Simulation summary

When the Al_N substitution in the TiN(001)/amorphous HfO2/TiN(001) sandwich containing 5.2 extra O per nm² (d = 0.7 Å from the electrode's outermost plane, interface 1, 1 Hf + 5 Ti coordination, 8.6×10¹³ cm^-2) is calculated with LAK (remark: one site in one model; the defect moves or rebonds away from this site; includes another atom's leaving its site; includes a wider rearrangement of the stack; only its sign was checked against measurements), the ΔSBH for electrons (positive = increase in effective work function) is -0.62 eV. We ran DFT (PBEsol) on interstitial O in a stack of amorphous HfO2 between TaN(001) electrodes (1.9 Å from the electrode's outer plane at interface 2, 8.0×10¹³ per cm²) (remark: one site in one model; includes a wider rearrangement of the stack; only its sign was checked against measurements) and found that its ΔSBH for electrons (positive = increase in effective work function) is -0.10 eV. We ran LAK on an extra F atom at an interstitial site in an m-ZrO2(010) stack between TiN(001) electrodes, O-enriched by 5.5 per nm² (2.1 Å from the outermost atomic plane of the electrode at interface 1, 9.2×10¹³ cm⁻²) (remark: one site in one model; includes a wider rearrangement of the stack; only its sign was checked against measurements) and found that its ΔSBH for electrons (positive = increase in effective work function) is 0.03 eV. We ran r2SCAN meta-GGA on interstitial F in a stack of amorphous HfO2 between Ti3AlC(001) electrodes (1.7 Å from the electrode's outer plane at interface 1, 7.2×10¹³ per cm²) (remark: one site in one model; the oxide holds a little charge at the Fermi level; only its sign was checked against measurements) and found that its ΔSBH for electrons (positive = increase in effective work function) is -0.01 eV. We ran HSE06 hybrid DFT on Al on W's site in a stack of orthorhombic Hf0.5Zr0.5O2 between W(001) electrodes (outermost electrode layer at interface 1, site coordinated by 2 Hf + 8 W, 7.5×10¹³ cm⁻²) (remark: one site in one model; another form of the defect shifts it differently; only its sign was checked against measurements) and found that its ΔSBH for electrons (positive = increase in effective work function) is -0.11 eV. When H_i in the W(110)-electrode/amorphous HfO2/W(110)-electrode stack with 6.2 nm⁻² of excess O (1.2 Å from the outermost atomic plane of the electrode at interface 1, 8.8×10¹³ cm⁻²) is calculated with LAK (remark: one site in one model; only its sign was checked against measurements), the ΔSBH for electrons (positive = increase in effective work function) is 0.02 eV. When C substituting for O in an orthorhombic Hf0.5Zr0.5O2 stack between TiN(111) electrodes with 5.6 nm⁻² excess O (d = 1.4 Å from the electrode's outermost plane, interface 2, 3 Ti + 1 Zr coordination, 6.3×10¹³ cm^-2) is calculated with LAK (remark: one site in one model; the oxide holds a little charge at the Fermi level; only its sign was checked against measurements), the ΔSBH for electrons (positive = increase in effective work function) is 0.12 eV. We ran r2SCAN meta-GGA on oxygen vacancy in TaN(001)/amorphous SiO2/TaN(001) capacitor stack with 4.0 nm⁻² of additional oxygen (d = 2.2 Å from the electrode's outermost plane, interface 1, 1 Si + 1 Ta coordination, 8.0×10¹³ cm^-2) (remark: one site in one model; only its sign was checked against measurements) and found that its ΔSBH for electrons (positive = increase in effective work function) is 0.25 eV. We ran r2SCAN meta-GGA on Si_Al in an amorphous-Al2O3 stack between Mo(110) electrodes carrying 6.2×10¹⁴ additional O per cm² (at interface 1, 2.9 Å from the electrode's outer plane, bonded to 5 O, 8.9×10¹³ per cm²) (remark: one site in one model; includes another atom's leaving its site; includes a wider rearrangement of the stack; only its sign was checked against measurements) and found that its ΔSBH for electrons (positive = increase in effective work function) is -0.28 eV. When substitutional Si on the Ru site in the Ru(0001)/amorphous SiO2/Ru(0001) stack with 1.1 extra O atoms per nm² (outermost electrode layer at interface 1, site coordinated by 1 O + 9 Ru, 10.5×10¹³ cm⁻²) is calculated with r2SCAN meta-GGA (remark: one site in one model; only its sign was checked against measurements), the ΔSBH for electrons (positive = increase in effective work function) is 0.19 eV. We ran r2SCAN meta-GGA on Si replacing Hf in amorphous HfO2 between platinum (111) electrodes (3.2 angstrom from the electrode's outer atomic plane at interface no. 1, inside non-crystalline HfO2, bonding partners 6 O, 9.9×10¹³ per square centimetre) (remark: one site in one model; another form of the defect shifts it differently; only its sign was checked against measurements) and found that its ΔSBH for electrons (positive = increase in effective work function) is 0.47 eV. When substitutional H_O in the a-SiO2-based stack between Mo(110) electrodes, O excess 1.8 nm⁻² (d = 1.1 Å from the electrode's outermost plane, interface 1, 2 Mo + 1 Si coordination, 8.9×10¹³ cm^-2) is calculated with DFT (PBEsol) (remark: one site in one model; the defect moves or rebonds away from this site; includes a wider rearrangement of the stack; only its sign was checked against measurements), the ΔSBH for electrons (positive = increase in effective work function) is 0.15 eV. We ran HSE06 hybrid DFT on O vacancy (V_O) in an MIM stack of amorphous SiO2 with Pt(111) electrodes (d = 1.7 Å from the electrode's outermost plane, interface 2, 2 Pt + 1 Si coordination, 9.9×10¹³ cm^-2) (remark: one site in one model; includes a wider rearrangement of the stack; another form of the defect shifts it differently; run without spin; only its sign was checked against measurements) and found that its ΔSBH for electrons (positive = increase in effective work function) is -0.20 eV. When substitutional F at the O site in an amorphous Ta2O5 stack between TiN(001) electrodes (d = 2.0 Å from the electrode's outermost plane, interface 1, 2 Ta + 1 Ti coordination, 8.6×10¹³ cm^-2) is calculated with LAK (remark: one site in one model; includes another atom's leaving its site; includes a wider rearrangement of the stack; another form of the defect shifts it differently; the oxide holds a little charge at the Fermi level; only its sign was checked against measurements), the ΔSBH for electrons (positive = increase in effective work function) is 0.23 eV.